Crystal; Symmetry; Case; Functional; Remark; Result
IrMgPtSc; P4mm; -; r2SCAN; -; density of states within about 0.4 eV of the Fermi level 0.237 states/eV per atom
Ag2Cr2S6Si; C2/m; (010) surface, thickness t = 15.4 Å; HSE06; not the ground state; electron affinity 4.24 eV
MoSnTe4; P-6m2; neutral missing Te atom (VTe) (next to 3 Mo), 24-atom host supercell; r2SCAN; -; density of states within about 0.4 eV of the Fermi level 0.524 states/eV per atom
La2RhSe; R-3m; (11-20) surface, thickness t = 6.2 Å; AM05; doubtful: it includes the strain energy of another functional's geometry; surface energy 1.09 J/m2
Bi2MgO4; C2/m; As-for-O substitution (AsO) (next to 1 Bi and 2 Mg), 1/16 substitution; LDA; -; "net spin moment of the cell 1 μB; largest spin moment on one atom 0.697 μB"
BMgRh3; C2; Zn-for-Mg substitution (ZnMg), 1/6 substitution; r2SCAN; -; "lattice constant a 5.596 Å; lattice constant b 8.151 Å; lattice constant c 2.880 Å; mean distance from the doped site to its nearest neighbour 2.365 Å; change in volume per atom -0.599 %"
BiInNi; F-43m; (110) surface, thickness t = 11.2 Å; LDA; -; density of states within about 0.2 eV of the Fermi level 0.472 states/eV per atom
CoFe2Ni5; Cmmm; -; PET-OMat-S (machine-learned potential); -; volume 11.0 Å³/atom
Al2BGaLi4Se8; C2; -; HSE06; -; calculated band gap 3.58 eV
CGa2Ta4; Pbam; (100) surface, thickness t = 7.2 Å; GAM; -; density of states within about 0.2 eV of the Fermi level 0.640 states/eV per atom
CGaMnMo; P-3m1; (11-20) surface, thickness t = 7.4 Å; r2SCAN; -; surface energy 2.11 J/m2
K2TaBr4I2; I4/mmm; -; PBEsol; -; density of states within about 0.4 eV of the Fermi level 0.669 states/eV per atom
O6PoPtSr; P312; -; r²SCAN+D3(BJ); -; energy of formation -1.39 eV/atom
Mg3Cu2Zn2P4; P-3m1; -; PBEsol; -; density of states within about 0.4 eV of the Fermi level 0.075 states/eV per atom
AlAsCa2Ge; P-1; neutral missing Ca atom (VCa) (8-fold site), 30-atom host supercell, chemical potentials taken from the elemental phases; HSE06; doubtful: it includes the strain energy of another functional's geometry; defect formation energy 3.39 eV
InAsO4; Cmcm; Sn substituting for In, 1 in 8; PBEsol; -; substitution energy 0.76 eV